{"compound": "InRhLi2O4", "space_group": "P-3m1", "method": "PBEsol", "V/N [Å^3/atom]": 12.5}
{"compound": "Li3NaH8N4", "space_group": "C2", "system": "3 GPa", "method": "r2SCAN", "frequency of the lowest Γ-point optical mode (negative values denote imaginary frequencies) [cm-1]": 57.79}